First-principles data

## CaSn2 intermetallic (P-3m1), +3% uniaxial strain along [11-20]
r2SCAN results
lowest optical-branch frequency at the BZ center (negative for an imaginary mode): 127.2 cm⁻¹

## magnesium zinc sulfide (Mg3Zn4S7) (R3m)
TASK results
directionally averaged hole effective mass (harmonic mean): 0.702 m0

## beryllium cadmium zinc selenide (BeCd2Zn5Se8) (R3m)
PBEsol results
directionally averaged hole effective mass (harmonic mean): 0.300 m0
Hill shear modulus: 24.75 GPa
E_VRH: 65.48 GPa
C11: 96.59 GPa
C12: 42.73 GPa

## Mo2IrCu (Fmmm)
HSE06 results
calculated VBM–CBM gap: 0.00 eV

## Be2SnPbPAs3 (P1)
PBEsol results
volume: 21.8 Å3/atom

## TiAg5 intermetallic (P4/mmm), on the lattice of ZrAg5
r2SCAN results
mean density of states in a window of roughly ±0.2 eV centred on E_F: 0.462 states/eV per atom
DOS spin polarization near E_F: 16.04 %
largest single-site spin moment (m_max): 1.145 Bohr magnetons
direction-averaged ω_p: 5.089 eV
basal-plane Drude plasma energy ħω_p: 5.192 eV
Drude plasma energy ħω_p along the c axis: 4.877 eV

## NbRh2Cu intermetallic (Fm-3m)
r²SCAN+D3(BJ) results
formation energy from the elements: -0.41 eV per atom

## Mg3Pd3In intermetallic (R-3m)
r2SCAN results
density ρ: 6.625 g/cm^3
mean nearest-neighbor separation: 2.740 Å
lattice parameter along the a axis: 8.965 Å
unit-cell edge length c: 5.478 Å
Pd-site bond length averaged over the 8 nearest neighbours: 2.743 Å

## Cu4Hg2SiGeS8 (Pm)
r2SCAN results
calculated VBM–CBM gap: 0.55 eV

## TaTi3Mo4 intermetallic (Pmm2), on the lattice of TaW3Mo4
HSE06 results
mean density of states in a window of roughly ±0.2 eV centred on E_F: 0.824 states/eV per atom

## CdZn5S4Se2 (P3m1), at 0.5 GPa
WC results
calculated VBM–CBM gap: 1.33 eV

## austenite Mn2NiGa
PBEsol results
remark: doubtful
volume: 11.7 Å3/atom

## Al5N3P2 (R3m)
PET-MAD-S 1.6 (machine-learned potential) results
Hill shear modulus: 66.54 GPa
E_VRH: 171.5 GPa
C11: 214.0 GPa
C12: 70.75 GPa
C13: 88.84 GPa
C33: 318.8 GPa

## AlPbO3 (P-31m), -1% uniaxial strain along [11-20]
HSE06 results
mean lateral strain ε_lat: 0.250 %

## TlInBi2O8 (C2/m)
r²SCANh results
volume: 15.7 Å3/atom

## ordered Ba0.5Ca0.5ZnGe (P-3m1)
PET-OMat-S (machine-learned potential) results
C44: 30.94 GPa
Poisson's ratio (Voigt–Reuss–Hill average): 0.214
polycrystalline longitudinal elastic wave velocity v_l: 3.989 km/s
transverse sound velocity v_t of the polycrystalline aggregate: 2.405 km/s
Debye temperature (elastic): 271.0 K

## TaAsO5 (P4/nmm), -3.6% uniaxial strain along [110]
optPBE-vdW results
calculated minimum direct band gap: 3.624 eV

## ordered Mg0.25Hg0.375Zn0.375S (P3m1)
HSE06 results
electron band mass: 0.19 m0

## TaMoIr2 intermetallic (I-4m2)
PBEsol+DMFT results
largest lasting magnetic moment of any d shell in the paramagnetic regime: 0.207 Bohr magnetons
largest instantaneous d-electron local moment: 1.776 Bohr magnetons
mass enhancement factor: 1.083

## magnesium cadmium zinc oxide (MgCdZnO3) (P3m1)
HSE06 results
calculated minimum direct band gap: 1.857 eV

## ZnO (zinc(II) oxide), -0.8% biaxial strain in the (11-20) plane
PET-OMAD-S (machine-learned potential) results
strain energy: 0.870 meV per atom
average in-plane stress (σ_xx + σ_yy)/2 (tensile > 0): -1.421 GPa

## In2TeN (P4/mmm)
TPSS results
remark: doubtful: it includes the strain energy of another functional's geometry
mixing energy relative to InTe and InN in the Fm-3m structure: 796.8 meV per atom

## W2GeSi3 (Cm)
r2SCAN results
formation energy from the elements: -0.18 eV per atom

## rubidium calcium magnesium fluoride (Rb2CaMgF6) (Fm-3m)
SevenNet-0+D3(BJ) (machine-learned potential) results
volume: 15.6 Å3/atom